Simulation summary

- hydroxylated bixbyite In₂O₃(111) (3.4 bridging OH nm⁻²), reaction O-H* + InI3 → O-InI2* + HI (first ligand exchange), A = 1.78 nm² per surface cell: ωB97M-V//r²SCAN+rVV10 (remark: r2SCAN+rVV10 missed its lab check on barriers; a barrierless path may exist; a lower path may exist; no saddle was found) transition-state energy relative to the adsorbed state 2.26 eV
- the aqueous cleavage of the Zr-O bond of Zr(OH)2F-OZr(OH)3 (a cluster model of ZrO2) by H2O2 (keeping its O-O bond), 3 further explicit waters, etchant at 1 mol/L, a path on which the metal first binds the new group: ωB97M-V/SMD//B3LYP-D4 (remark: this method missed its lab check; includes the metal's uptake of water; the metal may hold too few waters; forms with a further bridge, which can be much lower, were left out) reactant complex (RC) electronic energy relative to infinitely separated reactants -142.9 kJ/mol, ΔE_elec of TS1 (Zr-O formation) vs. separated reactants -135.0 kJ/mol, electronic energy of intermediate I1 (bond retained, non-aqua ligand newly attached to the metal) measured from the separated-reactant limit -154.7 kJ/mol, second-step (H transfer) transition-state electronic energy relative to the reactants at infinite separation -141.0 kJ/mol, relative electronic energy of TS3 (H transfer, separated reactants set to zero) -169.0 kJ/mol